Formula, Case, Theory, Remark, Ground-state Bader charge of Si [e], Atoms-in-molecules (AIM) charge on Si with the core vacancy present and its charge counted [e]
am-SiO2 with a surface concentration of 4.1 Si-CH3 moieties per nm², "surface Si atom (bonded to 3 O and C; 2.7 Å below the adsorbate-free surface's top heavy atom) beside reacted XeF2 (split into Xe (with no bond to the surface), CH3F (with CH3 from the slab, with no bond to the surface) and F (on Si)), coverage 0.69 per nm²", r²SCAN on r²SCAN+rVV10 geometries, "one small patch, and a learned potential made the glass; other products may be lower", 3.12, 3.00
H–Si(100)(2×1) with one Si–H bond per dimer atom, "surface Si atom (bonded to H and 2 Si, and to O of the adsorbate; 0.1 Å above the adsorbate-free surface's top heavy atom) beside reacted CF3COOH (inserted into a surface Si-Si bond), coverage 0.85 per nm²", r²SCAN on r²SCAN+rVV10 geometries, other products may be lower, 1.39, 0.44